DFT results

* Rb4ZnSb2 (R-3m, rhombohedral): r2SCAN+rVV10 mean phonon frequency (Rb) 61 cm-1, mean phonon frequency (Zn) 131 cm-1, mean phonon frequency (Sb) 82 cm-1
* AgZn3(CO3)4 (C2, monoclinic): r2SCAN meta-GGA mean phonon frequency 538 cm-1, Debye temperature of the mean phonon frequency 1032 K, widest phonon gap 276 cm-1, zero point energy 100.1 meV/atom, isochoric specific heat at 298 K 0.585 J/(g K)